Calculated properties

Ti/Ta(110), single adatom at a close-packed step | RPBE (remark: the same calculation in r2SCAN+rVV10 missed its lab check on barriers; functionals disagree on its spin) | terrace hopping barrier, upper terrace 0.227 eV | ledge diffusion barrier, hopping at the foot of the step 0.327 eV | energy barrier for an adatom at the upper step edge to hop down to the lower terrace 1.306 eV | ES barrier for descent by hopping, E_saddle(step) − E_saddle(terrace) 1.058 eV | E_ex for descent of the step (from the upper edge) 0.580 eV | ES barrier for descent by exchange, E_saddle(step) − E_saddle(terrace) 0.333 eV